## amorphous HfO2 with 6.7 OH per nm², reaction [C8H11O2Si]* + HfCp(NMe2)3 → NMe2* + [C8H11O2Si]Hf(C5H5)(NMe2)2* (HfCp(NMe2)3 = (cyclopentadienyl)tris(dimethylamido)hafnium) at a full inhibitor layer of trimethoxy(phenyl)silane (bound by SiPh(OMe)3 + H* → SiC8H11O2* + CH4O; 2.5 per nm²), 1.19 nm² cell, gas at 10 Pa
transition-state theory on r2SCAN+rVV10 results
remark: not checked against measurements; from a constrained structure, not a true saddle; one patch of a glass that a learned potential made; with estimated vibrations
Arrhenius activation energy for reaction from the adsorbed state (250 °C): 3.92 eV
log₁₀ of the Arrhenius prefactor for the surface reaction starting from the adsorbed state, in s⁻¹, at 250 °C: 8.1
base-10 logarithm of the unimolecular rate constant from the adsorbed state in s⁻¹ at 250 °C: -29.7
log10 of the reaction probability at 250 °C: -42.3